crystal	symmetry	system	functional	remark	E<sub>surf</sub> [J/m²]	experiment
(11-20) Ga<sub>2</sub>Al<sub>2</sub>N<sub>3</sub>P surface	P3m1, No. 156	d<sub>slab</sub> = 8.3 Å	LDA	doubtful: it includes the strain energy of another functional's geometry	1.0	-
(100) B<sub>3</sub>Sb<sub>2</sub>As surface	Imm2, No. 44	d<sub>slab</sub> = 5.4 Å	r2SCAN	-	1.3	-
(110) ordered Hf<sub>0.5</sub>Zr<sub>0.5</sub>O<sub>2</sub> surface	I4<sub>1</sub>/a, No. 88	d<sub>slab</sub> = 7.1 Å	PBEsol	-	1.1	-
(10-10) WTeO<sub>6</sub> surface	R-3, No. 148	d<sub>slab</sub> = 7.3 Å	r2SCAN	doubtful: it includes the strain energy of another functional's geometry	1.0	-
(110) zinc selenide surface	-	d<sub>slab</sub> = 10.0 Å	PBEsol+D3(BJ)	-	0.7	surface energy = 0.6 J/m² ((110) face, fracture energy, fracture experiments)
CuSnO2	I4mm	(100) surface, 3.8 Å film	SevenNet-0 (machine-learned potential)	-	0.4	-
InGaMgO4	R3m	(11-20) surface, 8.4 Å film	PBE	doubtful: it includes the strain energy of another functional's geometry	1.1	-
Ni3In2Bi2	C2/m	(110) surface, 11.9 Å film	MACE-MPA-0 (machine-learned potential)	-	0.8	-
(100) In<sub>2</sub>Al<sub>2</sub>S<sub>5</sub>O surface	C2, No. 5	d<sub>slab</sub> = 9.1 Å	SevenNet-0 (machine-learned potential)	-	0.3	-
(110) Na<sub>2</sub>PS<sub>3</sub> surface	C2/m, No. 12	d<sub>slab</sub> = 5.6 Å	PET-MAD-S 1.6 (machine-learned potential)	-	0.2	-
(10-10) NiFe surface	R-3m, No. 166	d<sub>slab</sub> = 3.6 Å	MACE-MPA-0 (machine-learned potential)	-	2.1	-
(010) Cd<sub>5</sub>HgSe<sub>3</sub>Te<sub>3</sub> surface	Cm, No. 8	d<sub>slab</sub> = 20.0 Å	PBE	doubtful: it includes the strain energy of another functional's geometry	0.2	-